DFT results

[PBE0@PBE] MgBeSe2 in P3m1, (11-20) surface, 9.7 Å film: ionization potential (IP) = 6.80 eV
[PBEsol] barium bismuth oxide in P1̄, lead incorporated on the bismuth sublattice (site 2 of 2), 1 in 6: energy of substitution = 0.63 eV